HISS gives BaMgAu2Zn2 (space group No. 164) an electronic DOS in a window of about ±0.2 eV centered on the Fermi energy of 0.438 states/eV per atom.

SOGGA gives B1 cadmium oxide an electronic DOS in a window of about ±0.2 eV centered on the Fermi energy of 0.248 states/eV per atom and an average electron speed at the Fermi level of 2.303 10⁵ m/s.

DFT-PBEsol gives the Au5In2Sb2 (10-11) surface (space group No. 164) (13.7 Å thin film) an electronic DOS in a window of about ±0.2 eV centered on the Fermi energy of 0.411 states/eV per atom.

DFT-PBEsol gives a (001) film of MnBiSe2Br (about 13 Å thick, with As for the outermost Bi) an electronic DOS in a window of about ±0.2 eV centered on the Fermi energy of 0.260 states/eV per atom, a near-EF spin polarization of 70.27 % and a maximum site-projected spin moment of 4.263 μ_B.

DFT-PBEsol gives a film with its surfaces parallel to the (110) planes of YScAuAg (approx. thickness 10 Å, Mg instead of the outermost Ag) an electronic DOS in a window of about ±0.2 eV centered on the Fermi energy of 0.998 states/eV per atom.

DFT-HSE06 predicts that the (11-20) surface of SrMgAuAg (space group R3m) (9.4 Å film) has an electronic DOS in a window of about ±0.2 eV centered on the Fermi energy of 0.389 states/eV per atom.

DFT-HSE06 gives the (001) surface of FeCo3Ge (space group Cmcm) (7.9 Å film) an electronic DOS in a window of about ±0.2 eV centered on the Fermi energy of 0.216 states/eV per atom, a near-EF spin polarization of 24.72 % and a maximum site-projected spin moment of 3.394 μ_B.

DFT-r2SCAN predicts that the AgAuPdSn (110) surface (space group No. 216) (13.8 Å thin film) has an electronic DOS in a window of about ±0.2 eV centered on the Fermi energy of 0.332 states/eV per atom.